Computed values

Compound & System & Method & Remark & Result \\
\hline
the reaction Ru(CO)* → Ru* + CO* on Ru(0001) precovered with 9.8 CO per nm² & 1.02 nm² cell & harmonic transition-state theory on RPBE//rev-vdW-DF2 & an adsorbed state may be short-lived; only an estimate, as no saddle converged; may be too fast, as any rise to the separated fragments isn't counted & log10 of the forward rate constant in s⁻¹ (200 °C) 10.7; log10 of the forward rate constant in s⁻¹ (300 °C) 11.1; log10 of the forward rate constant in s⁻¹ (400 °C) 11.3 \\
Si₂* → 2 Si* on Rh(211) & - & harmonic transition-state theory on r2SCAN+rVV10//rev-vdW-DF2 & the same calculation in rev-vdW-DF2 missed its lab check on barriers; an adsorbate's atoms are at most weakly bonded to each other; the barrier may be too low, as DFT didn't follow the whole path; the slab's lower magnetic state isn't used & log10 of the forward rate constant in s⁻¹ (200 °C) 5.9; log10 of the forward rate constant in s⁻¹ (300 °C) 7.1; log10 of the forward rate constant in s⁻¹ (400 °C) 8.0 \\
Si₃H₈* → SiH₃SiHSiH₃* + H* on the Si-terminated (101̄1) surface of hexagonal MoSi₂ & - & harmonic transition-state theory on optB88-vdW//rev-vdW-DF2 & the same calculation in rev-vdW-DF2 missed its lab check on barriers; the saddle is mainly another motion than the bond's breaking & log10 of the forward rate constant in s⁻¹ (200 °C) 10.1; log10 of the forward rate constant in s⁻¹ (300 °C) 10.5; log10 of the forward rate constant in s⁻¹ (400 °C) 10.8; log10 of the backward rate constant in s⁻¹ (300 °C, per site at unit coverages) 2.5; log10 of the reaction probability per collision from the gas (300 °C) -0.7 \\
decomposition of surface-bound SiN(CH₃)₂ to surface-bound N(CH₃)₂ and silicon adatom on Mo(321) & - & harmonic transition-state theory on r2SCAN+rVV10//rev-vdW-DF2 & the same calculation in rev-vdW-DF2 missed its lab check on barriers & log10 of the forward rate constant in s⁻¹ (200 °C) 7.5; log10 of the forward rate constant in s⁻¹ (300 °C) 8.5; log10 of the forward rate constant in s⁻¹ (400 °C) 9.2; log10 of the backward rate constant in s⁻¹ (300 °C, per site at unit coverages) 0.5 \\